At the HSE06 level, an O atom (bonded to 3 Al at 1.75 to 1.93 Å; 1.2 Å from the defect's centre; 3.1 Å into the amorphous Al2O3 from the interface) at an O vacancy (charge +2; 3.1 Å into the amorphous Al2O3 from the interface) in a stack of bilayer of a-HfO$_{2}$ on top of a-Al$_{2}$O$_{3}$ (remark: one small model of the interface; atoms move off their sites; the defect has rebonded away from its first site) shows an intrinsic-atomic-orbital (IAO) charge of O (ground state) of -0.89 e.